HSE06 on r2SCAN geometries gives a Ga atom (bonded to 5 O; 3.90 Å from the defect) at interstitial H (charge +1; as a hydroxyl; nearest metals Ga at 2.4 Å, Ga at 2.5 Å, Ga at 2.9 Å, Ga at 3.1 Å and Zn at 3.3 Å) in amorphous Ga-Zn oxide (Ga:Zn = 5:1) (remark: such values missed their lab check; a learned potential made the glass; the sign means little, as η is near 1) a nuclear quadrupole coupling constant C_Q of ⁷¹Ga of 20.5 MHz.

r2SCAN+rVV10//rev-vdW-DF2 gives the CHCCCHCHO adsorbate on Ir(100) (remark: the same calculation in rev-vdW-DF2 missed its lab check) a formation energy referenced to gas-phase CH₄, H₂O and H₂ of 5.53 eV.

ωB97M-V/SMD//B3LYP-D4 predicts that the aqueous reaction in which H₂O₂ combined with HF oxidizes the silicon–silicon bond of SiH₂(OH)-SiH₃ (a molecular model of silicon) (3 further explicit waters, etchant at 1 mol/L, its parts already together, an alternative to the lowest path found, multistep oxidation) (remark: this method missed its lab check) has an overall free-energy barrier ΔG‡ (25 °C, largest climb from the reactants or any earlier minimum) of 108.5 kJ mol⁻¹.

HSE06 on r2SCAN geometries predicts that a Zn atom (bonded to 4 O; to 5 O without the defect; 2.75 Å from the defect) at interstitial H (charge +1; as a hydroxyl; nearest metals Ga at 2.5 Å, Ga at 2.6 Å, Ga at 2.6 Å, Zn at 2.7 Å and In at 2.8 Å) in a-In–Ga–Zn–O with cation ratio In:Ga:Zn = 2:3:1 (remark: such values missed their lab check; a learned potential made the glass) has a ⁶⁷Zn quadrupolar coupling constant C_Q of 21.2 MHz.

PBEsol predicts that the band of the bend of OH bonded to Si (mixed with the motion of the slab's own bonds; one mode per cell) at the reacting site after the step O-H* + (O)2HfCl2* → (O)3HfCl* + HCl (earlier: HfCl4 binds at O-H and loses Cl as HCl, then the grafted group loses Cl as HCl to another O-H) on amorphous SiO₂ surface with 4.1 OH groups per nm² (1.5 nm² cell) (remark: not checked against measurements; one small patch, and a learned potential made the glass; the product may have lower forms; less sure, as it couples to atoms that were held; rough, from few k-points) has an integrated IR absorption intensity per cell, summed over both in-plane polarisations of 270 km/mol.

HSE06 predicts that the (Ga_Si–Be_Si) defect complex in 4H-SiC (space group P6₃mc) (in its lowest form at each charge) (remark: the pair may not be bound; not checked against measurements) has a lowest principal value of the defect elastic dipole, q = -2, Fermi energy at the valence-band maximum (expansion positive) of -1.5 eV, a median eigenvalue of Pij for q = -2 and EF = Ev (positive = lattice expansion) of 5.9 eV and a largest principal value of the elastic dipole tensor in charge state -2 with the Fermi level at the VBM (positive for lattice expansion) of 13.7 eV.

PBEsol gives (101)-twinned MnP-type NiSi with Si replaced by Ru at the twin boundary (0.99 solute atoms per nm²) (remark: not checked against measurements; a lower structure may exist) a lowest segregation energy relative to the same kind of site in bulk NiSi (negative if bound) of -1.16 eV.

r2SCAN-D4//rev-vdW-DF2 predicts that solid Fe(C17H31Si)2 (C17H31Si has SMILES CC(C)[Si]([C-]1C=CC(C)(C)C=C1)(C(C)C)C(C)C) (molecular crystal, space group P-1, 2 formula units per primitive cell) (remark: the same calculation in rev-vdW-DF2 missed its lab check on differences between like compounds) has a static sublimation energy without vibrational contributions of 145.9 kJ mol⁻¹, an enthalpy of sublimation at 298 K, estimated as the static sublimation energy minus 2RT of 141.0 kJ mol⁻¹ and a DFT-D4 dispersion term in the electronic sublimation energy of 111.1 kJ mol⁻¹.

DD-PBE0 on HSE06 geometries predicts that the (Ge_Zr–Cl_O) defect complex in monoclinic ZrO₂ (charge 0, spin 1/2, on the O site with 3 Zr at a mean 2.09 Å, about C1 symmetry, nucleus: O with 1 Ge at 1.82 Å and 2 Zr at 2.06 to 2.17 Å, 1.82 Å from the atom with the most spin) (remark: this charge is never the stable one) has a ¹⁷O Fermi contact term of -32.8 MHz, an axial component of the ¹⁷O hyperfine tensor, (A∥ − A_iso)/2 of -8.62 MHz, an oxygen-17 quadrupole coupling constant (QCC) of -4.01 MHz and a net unpaired spin inside the atomic Voronoi polyhedron of 0.050 electrons.

LAK on r2SCAN geometries predicts that a Zn atom (with a share of the trapped electrons; neighbours O at 1.98, 2.02 and 2.06 Å; nearest metal In at 2.71 Å; 1.79 Å from the defect) at an O vacancy with one H 3.9 Å away (charge -1; as H on metal; the missing O was bonded to 1 In and 3 Zn; the metals nearest to the vacant site are In at 1.7 Å, Zn at 1.8 Å, In at 2.4 Å, In at 2.5 Å and Zn at 3.2 Å) in amorphous oxide of In and Zn in the atomic ratio 1:2 (remark: such values missed their lab check; a learned potential made the glass; it may ionize in a larger cell; metals trap two of the electrons, and in HSE06 such forms are almost never as stable as charge +1; includes a lasting rearrangement of the glass) has a ⁶⁷Zn quadrupolar coupling constant C_Q of -13.3 MHz and an asymmetry parameter η of the electric field gradient tensor of 0.58.

r2SCAN+rVV10 gives the band of the scissor of CH2 bonded to C and S (one mode per cell) at the reacting site after the step EtSH → SEt* + H* (EtSH dissociates at a bond to H) on bare Ru(0001) (1.0 nm² cell) (remark: not checked against measurements; the product may have lower forms) an IR intensity per cell with the field normal to the surface of 0.6 km/mol.

ωB97X-D3(BJ) predicts that the transition state of the gas-phase silylation Ir(acac)(CO)2 + Si2Cl6 → Ir(SiCl3)(CO)2 + SiCl3OC(CH3)(CHC(CH3)(O)) (singlet path; acac: acetylacetonate) has an imag. freq. (abs. value) of 90 1/cm, an Ir–Cl bond length (additional bond between the reactants) of 2.37 Å, a Mayer bond order for the additional inter-reactant Ir-Cl bond of 0.55 and a Hirshfeld charge of the first reactant fragment of 0.25 e.

HSE06 ΔSCF on r2SCAN geometries predicts that a Ga atom (with a share of the trapped electrons; neighbours O at 1.88, 1.98 and 2.03 Å; nearest metal Ga at 2.43 Å; 1.42 Å from the defect) at an O vacancy (charge 0; the missing O was bonded to 2 Ga and 1 Zn; nearest metals Ga at 1.4 Å, Ga at 1.7 Å, Zn at 2.3 Å, Ga at 3.1 Å and Ga at 3.1 Å) in amorphous Ga-Zn oxide (Ga:Zn = 2:1) (remark: not checked against measurements; a learned potential made the glass) has a XPS chemical shift ΔEb of the Ga 2p level relative to its mean in the defect-free film of -0.01 eV.

r2SCAN predicts that H interstitial near the amorphous La₂O₃/amorphous SiO₂ interface (5.5 Å into the amorphous La2O3 from interface 1, bonded to 1 La + 1 O at charge +2, bonded to 4 La at charge -1, Fermi level at the VBM of amorphous La2O3, against H2 molecules) (remark: one site in one model; includes a wider rearrangement of the stack; not converged with the cell's size; its depth differs with its charge; not checked against measurements) has a defect formation energy in charge state +1 of -2.64 eV.

PBEsol predicts that a single Co adatom on clean AlN(101̄0) (unreacted with the surface) (remark: the same calculation in r2SCAN+rVV10 missed its lab check) has an E_bind vs. free atom (> 0 if bound) of 3.31 eV.

CCSD(T)//ωB97X-D3(BJ) predicts that gaseous GaCl2(NEtMe) (name: dichloro(ethylmethylamido)gallium) has a vertical ionization potential of 8.83 eV.